{"compound": "Al2In4PSb5", "space_group": "P3m1", "method": "r²SCAN", "remark": "without LO-TO splitting", "highest zone-center phonon frequency [cm⁻¹]": 335}
{"compound": "CdLiTeI", "space_group": "R3m", "method": "PET-OMat-S+D3(BJ) (machine-learned potential)", "remark": "without LO-TO splitting", "highest zone-center phonon frequency [cm⁻¹]": 316}
{"compound": "Ta2CaK2O7", "space_group": "I4/mmm", "method": "r2SCAN+D3(BJ)", "computed smallest direct gap [eV]": 3.048}
{"compound": "RhIr2Mg3", "space_group": "P4/mmm", "method": "MACE-MPA-0 (machine-learned potential)", "elastic constant C44 [GPa]": 82.28, "Poisson's ratio (Hill average)": 0.293, "longitudinal speed of sound in a polycrystal [km/s]": 4.599, "transverse speed of sound in a polycrystal [km/s]": 2.490, "elastic Debye temperature [K]": 332.8}